{"compound": "orthorhombic Al4ZnFeMn9B10", "space_group": "Amm2", "method": "r2SCAN", "shear modulus [GPa]": 136, "Young's modulus [GPa]": 311}
{"compound": "Co3Pt", "space_group": "Pm-3m", "method": "r2SCAN", "shear modulus [GPa]": 100, "Young's modulus [GPa]": 259}
{"compound": "trigonal Sc-Ti-Co-Pd compound ScTi3Co3Pd9", "space_group": "P-3m1", "method": "r2SCAN", "shear modulus [GPa]": 80, "Young's modulus [GPa]": 210}
{"compound": "rhombohedral Ti-Mo-Fe compound TiMo4Fe3", "space_group": "R-3m", "method": "r2SCAN", "shear modulus [GPa]": 81, "Young's modulus [GPa]": 214}
{"compound": "tetragonal Fe-Pd-Au compound FePd6Au", "space_group": "P4/mmm", "method": "r2SCAN", "shear modulus [GPa]": 56, "Young's modulus [GPa]": 152}
{"compound": "CrNb12O10", "space_group": "P4/mmm", "method": "r2SCAN", "shear modulus [GPa]": 120, "Young's modulus [GPa]": 308}
{"compound": "monoclinic Ca2Mn2C3 (calcium manganese carbide)", "space_group": "C2/m", "method": "r2SCAN", "shear modulus [GPa]": 43, "Young's modulus [GPa]": 112}
{"compound": "In13P11S3", "space_group": "P3", "method": "r2SCAN+rVV10", "shear modulus [GPa]": 28, "Young's modulus [GPa]": 72}
{"compound": "rhombohedral HfVB2O6", "space_group": "R-3", "method": "r2SCAN+U", "shear modulus [GPa]": 81, "Young's modulus [GPa]": 209}
{"compound": "orthorhombic MoFeGe (molybdenum iron germanide)", "space_group": "Pnma", "method": "r2SCAN", "shear modulus [GPa]": 61, "Young's modulus [GPa]": 164}
{"compound": "Mn3B7O13I", "space_group": "F-43c", "method": "r2SCAN+U", "shear modulus [GPa]": 89, "Young's modulus [GPa]": 226}
{"compound": "hexagonal Ta12CrAl5C6 (tantalum chromium aluminum carbide)", "space_group": "P-62m", "method": "r2SCAN", "shear modulus [GPa]": 118, "Young's modulus [GPa]": 296}
{"compound": "orthorhombic LiMo2O4 (lithium molybdenum oxide)", "space_group": "Imma", "method": "r2SCAN+U", "shear modulus [GPa]": 40, "Young's modulus [GPa]": 105}
{"compound": "orthorhombic AuF2 (gold fluoride)", "space_group": "Immm", "method": "r2SCAN", "shear modulus [GPa]": 13, "Young's modulus [GPa]": 34}
{"compound": "hexagonal NbCr2GaC2 (niobium chromium gallium carbide)", "space_group": "P6_3/mmc", "method": "r2SCAN", "shear modulus [GPa]": 112, "Young's modulus [GPa]": 278}
{"compound": "TiMoSe2S2", "space_group": "P3m1", "method": "r2SCAN+rVV10", "shear modulus [GPa]": 27, "Young's modulus [GPa]": 67}
{"compound": "tetragonal KCu2As (potassium copper arsenide)", "space_group": "I4_1/amd", "method": "r2SCAN+rVV10", "shear modulus [GPa]": 12, "Young's modulus [GPa]": 32}
{"compound": "monoclinic VNbSiO5", "space_group": "C2/c", "method": "r2SCAN+U", "shear modulus [GPa]": 78, "Young's modulus [GPa]": 203}
{"compound": "trigonal Ni2ZrRuCl12 (nickel zirconium ruthenium chloride)", "space_group": "P312", "method": "r2SCAN+U+rVV10", "shear modulus [GPa]": 12, "Young's modulus [GPa]": 30}
{"compound": "tetragonal Ta-W compound Ta4W", "space_group": "I4/m", "experiment": "Ta0.8W0.2 (alloy, Im-3m): Young's modulus = 269 GPa (polycrystal, powder metallurgy, read from smoothed curve)", "method": "r2SCAN", "shear modulus [GPa]": 75, "Young's modulus [GPa]": 202}
{"compound": "Er4MgCo", "space_group": "F-43m", "method": "r2SCAN", "shear modulus [GPa]": 20, "Young's modulus [GPa]": 54}
{"compound": "cubic Co4H (cobalt hydride)", "space_group": "Pm-3m", "method": "r2SCAN", "shear modulus [GPa]": 115, "Young's modulus [GPa]": 291}
{"compound": "Sc3Ge", "space_group": "I-4", "method": "r2SCAN", "shear modulus [GPa]": 45, "Young's modulus [GPa]": 113}
{"compound": "tetragonal Cr5Mn4FeH10 (chromium manganese iron hydride)", "space_group": "P4/m", "method": "r2SCAN", "shear modulus [GPa]": 121, "Young's modulus [GPa]": 283}
{"compound": "tetragonal Ti-Ru-Cu compound Ti2RuCu2", "space_group": "I4/mmm", "method": "LDA", "shear modulus [GPa]": 82, "Young's modulus [GPa]": 218}
{"compound": "KV(HPO3)2", "space_group": "Cmc21", "method": "r2SCAN+U", "shear modulus [GPa]": 29, "Young's modulus [GPa]": 75}
{"compound": "monoclinic Nd2Cu3O6 (neodymium copper oxide)", "space_group": "C2/m", "method": "r2SCAN+U", "shear modulus [GPa]": 63, "Young's modulus [GPa]": 167}
{"compound": "hexagonal ScPdGe (scandium palladium germanide)", "space_group": "P-62m", "method": "r2SCAN", "shear modulus [GPa]": 61, "Young's modulus [GPa]": 159}
{"compound": "Zr3OsB4", "space_group": "Pmmm", "method": "r2SCAN", "shear modulus [GPa]": 183.7, "Young's modulus [GPa]": 438}
{"compound": "hexagonal Ba5Ru2O10 (barium ruthenium oxide)", "space_group": "P6_3/mmc", "method": "r2SCAN", "shear modulus [GPa]": 37, "Young's modulus [GPa]": 97}
{"compound": "hexagonal K2NaAs (potassium sodium arsenide)", "space_group": "P6_3/mmc", "method": "r2SCAN+rVV10", "shear modulus [GPa]": 12, "Young's modulus [GPa]": 30}
{"compound": "trigonal Pb3Yb2SnTe6 (lead ytterbium tin telluride)", "space_group": "P3m1", "method": "r2SCAN+rVV10", "shear modulus [GPa]": 26, "Young's modulus [GPa]": 66}